PuCl<sub>3</sub> (space group P6<sub>3</sub>/m), (10-10) face, Cl termination above Cl and Pu, from the bulk band edges | HSE06 | EA: 4.45 eV
GaRuF6 (space group R-3), (10-14) surface, ending in F over F and GaRuF2, from the bulk band edges | r2SCAN | EA: 6.22 eV
Bi2SeS2 (space group Immm), (101) surface, ending in Bi over S, from the bulk band edges | r2SCAN+rVV10 | EA: 3.88 eV
Sn2(BF4)F3 (space group Pnma), (101) surface, ending in 2 F over B, from the bulk band edges | HSE06 | EA: 2.20 eV
rhombohedral perovskite LaGaO<sub>3</sub>, (10-14) face, O termination above LaGaO, from the bulk band edges | r2SCAN | EA: 2.29 eV
Ca<sub>9</sub>Sn<sub>3</sub>O<sub>2</sub> (space group P-3m1), (10-10) face, a half layer of Ca termination above CaSnO, 2 Ca and CaSn, from the bulk band edges | r2SCAN | EA: 1.97 eV
Cu<sub>10</sub>Hg<sub>3</sub>Zn<sub>2</sub>Sn<sub>5</sub>S<sub>20</sub> (space group C2), (11-4) face, Hg<sub>3</sub>Zn<sub>2</sub>Sn<sub>5</sub>S<sub>10</sub> termination above Cu<sub>10</sub>S<sub>10</sub>, from the bulk band edges | r2SCAN | EA: 5.08 eV
ZrP<sub>2</sub>S<sub>8</sub> (space group P-4n2), (101) face, a half layer of S termination above P, from the bulk band edges | HSE06 | EA: 4.39 eV